formula & symmetry & system & theory & result \\
\hline
In2ICl & - & sheet & rSCAN & CBM depth below vacuum 2.84 eV \\
(1 1 0) CN3Ti4 surface & P4/mmm, No. 123 & 10.6 Å film & DFT-PBEsol & DOS near EF (about ±0.2 eV) 0.438 states/eV per atom \\